Computed values

Formula  Symmetry  System  Method  Remark  Result
monoclinic PtV2S6  C2/m  under uniaxial strain of +1% in the [010] direction  r2SCAN+D3(BJ)  -  longest distance from V to its first shell of neighbours 2.473 Å; mean transverse strain -0.170 %
monoclinic VSn2Se6  C2/m  under uniaxial strain of +3% in the [010] direction  r2SCAN+D3(BJ)  -  longest distance from V to its first shell of neighbours 2.585 Å; mean transverse strain -1.033 %
orthorhombic VFeIrNi  Pmmm  +0.5% biaxial strain parallel to (001)  PBEsol  doubtful  longest distance from V to its first shell of neighbours 2.580 Å; strain normal to the (001) plane -0.462 %
monoclinic V3Co7  C2/m  -1% biaxial strain parallel to (100)  r²SCAN  -  longest distance from V to its first shell of neighbours 2.702 Å; strain normal to the (100) plane 0.788 %
orthorhombic VCo4Ga3  Cmcm  under 2.5 GPa pressure  PBEsol  -  longest distance from V to its first shell of neighbours 2.469 Å; change in volume -1.149 %
monoclinic V3SnO8  P2  +2.25% biaxial strain parallel to (100)  r²SCAN  -  longest distance from V to its first shell of neighbours 2.115 Å; strain normal to the (100) plane -2.442 %
orthorhombic VW2Si6  Immm  -  r²SCAN  -  longest distance from V to its first shell of neighbours 2.570 Å
orthorhombic TiVGe2  Pmm2  +1.5% biaxial strain parallel to (100)  r²SCAN  -  longest distance from V to its first shell of neighbours 2.952 Å; strain normal to the (100) plane -1.677 %
monoclinic Mo2WVSe5Te3  Pm  under 6 GPa pressure  r2SCAN+D3(BJ)  -  longest distance from V to its first shell of neighbours 2.633 Å; change in volume -9.942 %
orthorhombic CrV2CN2  Fmmm  -1% biaxial strain parallel to (001)  PBEsol  -  longest distance from V to its first shell of neighbours 2.220 Å; strain normal to the (001) plane 0.653 %
orthorhombic V3CP  Cmcm  -  r²SCAN  -  longest distance from V to its first shell of neighbours 2.071 Å
α-V2O5  Pmmn  -  r²SCAN  -  longest distance from V to its first shell of neighbours 2.031 Å
orthorhombic V5B6  Cmmm  -1.2% biaxial strain parallel to (001)  r²SCAN  -  longest distance from V to its first shell of neighbours 2.348 Å; strain normal to the (001) plane 0.665 %
orthorhombic CaVCrB6  Imm2  -1.6% biaxial strain parallel to (001)  r²SCAN  -  longest distance from V to its first shell of neighbours 2.199 Å; strain normal to the (001) plane 0.871 %
V4Pd4AgAu3  C2  -1% biaxial strain in the (001) plane  PBEsol  -  longest distance from V to its first shell of neighbours 2.782 Å; strain normal to the (001) plane 0.991 %
orthorhombic VPd3  Fmmm  -  PBEsol  -  longest distance from V to its first shell of neighbours 2.713 Å